Pd3NiCu2 (P4/mmm) | PBEsol | compression modulus 191 GPa